DFT results

* ordered Sn0.4Si0.6 [C2/m, #12], Al atom occupying a Sn lattice site (AlSn) (next to 1 Si and 3 Sn), 1 in 12: DFT-PBEsol substitutional energy -0.34 eV
* Ga2AlN3 [P63mc, #186], Si atom occupying a Ga lattice site (SiGa) (site 1 of 2), 1 in 12: DFT-r2SCAN substitutional energy 0.89 eV
* SrAgAs [P63/mmc], Mg substituting for Ag, 1 in 8: DFT-PBEsol substitutional energy 0.41 eV
* hexagonal La2O3 [P-3m1], Zr substituting for La, 1 in 12: DFT-PBEsol substitutional energy 1.91 eV